DFT results

At the r²SCAN+rVV10 level, polar α-In2Se3-type monolayer Ga2S3 covered with a monolayer of HfS2 (1×1 on 1×1 unit cells, mismatch taken up by the polar layer, its dipole directed away from HfS2, which is on the side with sixfold coordination) (remark: not checked against measurements) shows a valence band maximum at the Γ point with respect to the top-surface vacuum level of -6.734 eV, a layer 1 contribution to the VBM (layers counted from the bottom) of 0.00 %, a layer 2 contribution to the VBM (layers counted from the bottom) of 100 %, a conduction band minimum at M relative to the top vacuum level of -5.174 eV, a layer-resolved CBM weight (layer 1, numbered bottom to top) of 18 % and a layer-resolved CBM weight (layer 2, numbered bottom to top) of 82 %.